Crystal & Symmetry & Case & Theory & Remark & E$_f$ [eV per atom] \\
\hline
RuNiGeSi & P21 & - & DFT (PBEsol) & - & -0.50 \\
trigonal ordered W$_{0.5}$Mo$_{0.5}$N & P3m1 & - & DFT (PBEsol) & - & -0.25 \\
pyrite-type platinum dibismuthide & Pa$\bar{3}$ & - & DFT (r2SCAN) & - & -0.26 \\
orthorhombic MgSn$_4$GeO$_6$ & Pmm2 & - & rev-vdW-DF2 & doubtful: it includes the strain energy of another functional's geometry & -1.59 \\
orthorhombic Y$_4$O$_4$TeSe & Cmmm & - & DFT (PBE) & doubtful: it includes the strain energy of another functional's geometry & -3.00 \\
monoclinic ZrMoTe$_4$ & P2$_1$/m & - & MACE-MPA-0 (machine-learned potential) & doubtful: it includes the strain energy of another functional's geometry & -0.55 \\
NbWTe2S2 & - & sheet & DFT (PBEsol) & - & -0.62 \\
trigonal ordered Ga$_{2.5}$Al$_{0.5}$N$_2$P & P3m1 & - & DFT (r2SCAN) & doubtful: it includes the strain energy of another functional's geometry & -0.48 \\